{"compound": "CuSn3O4", "space_group": "Amm2, #38", "method": "r2SCAN+rVV10", "atomic volume [Å3/atom]": 16.9}